Calculated properties

the aqueous reaction H2O2 + Cd(OH)(TeH)(H2O)2 → H2O + Cd(OH)(OTeH)(H2O)2 (undissociated molecules at 1 mol/L in pure water, no explicit solvent) was studied in PBE0-D3(BJ)/SMD//B3LYP-D4 (remark: checked against only a few measurements), where its Gibbs free energy of reaction at 25 °C equals -140.8 kJ mol⁻¹.
Within DLPNO-CCSD(T)/CBS//B3LYP-D4 plus ωB97M-V/SMD solvation, the reaction H₂O₂ + Al(OH)₂(OAlCl₂(H₂O))(H₂O) → AlCl₂(OOH)(H₂O) + Al(OH)₃(H₂O) in water (1 M in pure H2O, no dissociation, no explicit solvent waters) (remark: checked against only a few measurements) is found to have a Gibbs free energy of reaction at 25 °C of 54.4 kJ mol⁻¹.
the aqueous reaction H2O + Al(OH)2(AsH2)(H2O) → AsH3 + Al(OH)3(H2O) (undissociated molecules at 1 mol/L in pure water, no explicit solvent) was studied in r2SCAN-D4/SMD//B3LYP-D4 (remark: checked against only a few measurements), where its Gibbs free energy of reaction at 25 °C equals -85.3 kJ mol⁻¹.
the formation of SiF₄ and SbH₃ from HF and SiF₃(SbH₂) in aqueous solution (1 M in pure H2O, no dissociation, no explicit solvent waters) was studied in PBE0-D3(BJ)/SMD//B3LYP-D4 (remark: checked against only a few measurements; the continuum hydrates HF too weakly), where its Gibbs free energy of reaction at 25 °C equals -81.8 kJ mol⁻¹.
the formation of H₂SO₄ and Si(OH)(OSiH₃)₃ from S(O)₂(OH)(OOH) and SiH(OSiH₃)₃ in aqueous solution (1 M in pure H2O, no dissociation, no explicit solvent waters) was studied in ωB97M-V/SMD//B3LYP-D4 (remark: checked against only a few measurements), where its Gibbs free energy of reaction at 25 °C equals -465.0 kJ mol⁻¹ and its ΔE_rxn (electronic) equals -472.8 kJ mol⁻¹.
the aqueous reaction H4F2N2Si2 (SMILES F[Si]1(F)N[SiH2]N1) + H2O → SiF2(OH)(NHSiH2NH2) (1 M in pure H2O, no dissociation, no explicit solvent waters) was studied in ωB97M-V/SMD//B3LYP-D4 (remark: checked against only a few measurements), where its Gibbs free energy of reaction at 25 °C equals -97.2 kJ mol⁻¹ and its ΔE_rxn (electronic) equals -133.8 kJ mol⁻¹.
the reaction H₂O₂ + Sc(OH)₂(NHScCl₂(H₂O))(H₂O) → ScCl₂(OOH)(H₂O) + Sc(OH)₂(NH₂)(H₂O) in water (1 M in pure H2O, no dissociation, no explicit solvent waters) was studied in PBE0-D3(BJ)/SMD//B3LYP-D4 (remark: checked against only a few measurements), where its Gibbs free energy of reaction at 25 °C equals -52.3 kJ mol⁻¹.
Within ωB97M-V/C-PCM//B3LYP-D4, the aqueous reaction H2O2 + Sc(OH)2(NHScF2(H2O))(H2O) → ScF2(OOH)(H2O) + Sc(OH)2(NH2)(H2O) (undissociated molecules at 1 mol/L in pure water, no explicit solvent) (remark: checked against only a few measurements) is found to have a Gibbs free energy of reaction at 25 °C of -62.2 kJ mol⁻¹.
Within ωB97M-V/SMD//B3LYP-D4, the aqueous reaction H3PO4 + AlCl2(NH2)(H2O) → NH3 + P(O)(OH)2(OAlCl2(H2O)) (undissociated molecules at 1 mol/L in pure water, no explicit solvent) (remark: checked against only a few measurements) is found to have a Gibbs free energy of reaction at 25 °C of 3.2 kJ mol⁻¹ and a ΔE_rxn (electronic) of -4.5 kJ mol⁻¹.
Within ωB97M-V/C-PCM//B3LYP-D4, the reaction H₂O + Al(OH)₂(NHAlF(OH)(H₂O))(H₂O) → Al(OH)₂(NH₂)(H₂O) + AlF(OH)₂(H₂O) in water (1 M in pure H2O, no dissociation, no explicit solvent waters) (remark: checked against only a few measurements) is found to have a Gibbs free energy of reaction at 25 °C of -25.4 kJ mol⁻¹.
Within r2SCAN-D4/SMD//B3LYP-D4, the formation of H₂SO₄ and Si(OH)₂(SiH₃)₂ from S(O)₂(OH)(OOH) and SiH(OH)(SiH₃)₂ in aqueous solution (1 M in pure H2O, no dissociation, no explicit solvent waters) (remark: checked against only a few measurements) is found to have a Gibbs free energy of reaction at 25 °C of -440.5 kJ mol⁻¹.
Within LC-ωPBE-D3(BJ)/SMD//B3LYP-D4, the aqueous reaction H2O2 + Al(OH)2(NHAlF2(H2O))(H2O) → AlF2(OOH)(H2O) + Al(OH)2(NH2)(H2O) (undissociated molecules at 1 mol/L in pure water, no explicit solvent) (remark: checked against only a few measurements) is found to have a Gibbs free energy of reaction at 25 °C of -4.9 kJ mol⁻¹.
Within ωB97M-V/SMD//B3LYP-D4, the formation of GeF₂(OH)(OOH) and SiH₃(OH) from H₂O₂ and GeF₂(OH)(OSiH₃) in aqueous solution (1 M in pure H2O, no dissociation, no explicit solvent waters) (remark: checked against only a few measurements) is found to have a Gibbs free energy of reaction at 25 °C of 25.7 kJ mol⁻¹ and a ΔE_rxn (electronic) of 27.5 kJ mol⁻¹.
the formation of H₂SO₄ and SiH₂(OH)(OSiH₃) from S(O)₂(OH)(OOH) and SiH₂(OH)(SiH₃) in aqueous solution (1 M in pure H2O, no dissociation, no explicit solvent waters) was studied in LC-ωPBE-D3(BJ)/SMD//B3LYP-D4 (remark: checked against only a few measurements), where its Gibbs free energy of reaction at 25 °C equals -550.5 kJ mol⁻¹.
Within PBE0-D3(BJ)/SMD//B3LYP-D4, the aqueous reaction C2H8O2Si2 (SMILES C[Si]1(C)O[SiH2]O1) + H2O → Si(OH)(CH3)2(OSiH2OH) (1 M in pure H2O, no dissociation, no explicit solvent waters) (remark: checked against only a few measurements) is found to have a Gibbs free energy of reaction at 25 °C of -77.4 kJ mol⁻¹.
the aqueous reaction SiH3(NH2) + H2O → SiH2(OH)(NH2) + H2 (undissociated molecules at 1 mol/L in pure water, no explicit solvent) was studied in r2SCAN-D4/SMD//B3LYP-D4 (remark: checked against only a few measurements), where its Gibbs free energy of reaction at 25 °C equals -86.4 kJ mol⁻¹.
the formation of NH₃ and Al(OH)₃(H₂O) from H₂O and Al(OH)₂(NH₂)(H₂O) in aqueous solution (1 M in pure H2O, no dissociation, no explicit solvent waters) was studied in ωB97M-V/C-PCM//B3LYP-D4 (remark: checked against only a few measurements), where its Gibbs free energy of reaction at 25 °C equals 25.1 kJ mol⁻¹.
Within ωB97M-V/C-PCM//B3LYP-D4, the formation of SiF₄ and SiH₃(OH) from HF and SiF₃(SiH₂OH) in aqueous solution (1 M in pure H2O, no dissociation, no explicit solvent waters) (remark: checked against only a few measurements) is found to have a Gibbs free energy of reaction at 25 °C of -143.5 kJ mol⁻¹.
the aqueous reaction HOCl + SiH(OH)2(GeH3) → HCl + SiH(OH)2(OGeH3) (undissociated molecules at 1 mol/L in pure water, no explicit solvent) was studied in ωB97M-V/SMD//B3LYP-D4 (remark: checked against only a few measurements), where its Gibbs free energy of reaction at 25 °C equals -390.0 kJ mol⁻¹ and its ΔE_rxn (electronic) equals -393.7 kJ mol⁻¹.
Within DLPNO-CCSD(T)/CBS//B3LYP-D4 plus ωB97M-V/SMD solvation, the reaction HF + Sc(OH)₂(OScCl₂(H₂O))(H₂O) → ScFCl₂(H₂O) + Sc(OH)₃(H₂O) in water (1 M in pure H2O, no dissociation, no explicit solvent waters) (remark: checked against only a few measurements; the continuum hydrates HF too weakly) is found to have a Gibbs free energy of reaction at 25 °C of -15.2 kJ mol⁻¹.